Simulation summary

crystal; system; theory; remark; length of the shortest oxygen–hafnium bond [angstrom]; longest O-Hf bond distance [angstrom]
amorphous HfO2 surface with OH at an areal density of 6.7 nm⁻²; "surface O atom (bonded to 3 Hf; 3.9 Å below the adsorbate-free surface's top heavy atom) beside reacted WCl6 (split into Cl5W (on Hf and O) and Cl (on Hf)), adsorbed at a surface density of 0.84 × 10¹⁴ per cm²"; r2SCAN+rVV10; "one small patch, and a learned potential made the glass; other products may be lower"; 2.01; 2.16